{"formula": "TaRuAs", "sg": "F-43m", "xc": "MS2", "calculated band gap [eV]": 0.6}
{"formula": "PtBa4P", "sg": "P2/m", "xc": "r2SCAN", "a [angstrom]": 7.879, "b [angstrom]": 4.626, "c-axis length [angstrom]": 8.027, "mass density [g cm⁻³]": 4.402, "⟨d_NN⟩ [angstrom]": 3.133, "lattice parameter β (conventional cell) [°]": 90.82}